According to r²SCAN, Li2Mg2In in I4/m has a flat-surface absorptance averaged over the solar spectrum of 26 %, a −ε_1/ε_2 at 300 nm of 2.07, a reflectivity at 300 nm of 75 %, a visible light transmittance of a film 10 nm thick of 17 %, a reflectivity difference ΔR between polarisations at λ = 300 nm of 1 points and a second-highest principal plasma energy divided by the highest of 0.94.
At the r²SCAN level, Nb4C3 in Pm-3m shows a flat-surface absorptance averaged over the solar spectrum of 43 %, a −ε_1/ε_2 at 633 nm of 0.00, a reflectivity at 633 nm of 47 %, a reflectivity difference ΔR between polarisations at λ = 633 nm of 0 points and a second-highest principal plasma energy divided by the highest of 1.
According to r²SCAN, YPdGa in Pnma has a flat-surface absorptance averaged over the solar spectrum of 40 %, a −ε_1/ε_2 at 350 nm of 0.00, a reflectivity at 350 nm of 38 %, a visible light transmittance of a film 10 nm thick of 37 %, a reflectivity difference ΔR between polarisations at λ = 350 nm of 3 points and a second-highest principal plasma energy divided by the highest of 0.99.
At the r²SCAN level, ScAlSi in Cmcm shows a flat-surface absorptance averaged over the solar spectrum of 44 %, a −ε_1/ε_2 at 633 nm of 0.00, a reflectivity at 633 nm of 56 %, a visible light transmittance of a film 10 nm thick of 19 %, a reflectivity difference ΔR between polarisations at λ = 633 nm of 9 points and a ⟨ε_2^inter⟩ (λ = 800–2500 nm) of 27.3.
According to r²SCAN+rVV10, ThNiSi in I41md has a flat-surface absorptance averaged over the solar spectrum of 46 %, a −ε_1/ε_2 at 633 nm of 0.00 and a reflectivity at 633 nm of 51 %.
According to r²SCAN, NiTe2 in Pa-3 (wavelength: 250, thickness: 10) has a flat-surface absorptance averaged over the solar spectrum of 45 %, a visible light transmittance of a film 10 nm thick of 22 %, a spectral width of the hyperbolic region of 0.00 eV and a reflectivity difference ΔR between polarisations at λ = 250 nm of 1 points.
At the r²SCAN level, BaZn2Al2 in I4/mmm shows a flat-surface absorptance averaged over the solar spectrum of 40 %, a −ε_1/ε_2 at 300 nm of 0.73, a reflectivity at 300 nm of 60 %, a visible light transmittance of a film 10 nm thick of 21 % and a reflectivity difference ΔR between polarisations at λ = 300 nm of 15 points.
According to r²SCAN+rVV10, KBaCu4As4 in Cmmm has a flat-surface absorptance averaged over the solar spectrum of 56 %, a −ε_1/ε_2 at 633 nm of 0.00, a reflectivity at 633 nm of 47 %, a visible light transmittance of a film 10 nm thick of 33 %, a reflectivity difference ΔR between polarisations at λ = 633 nm of 26 points and a second-highest principal plasma energy divided by the highest of 0.90.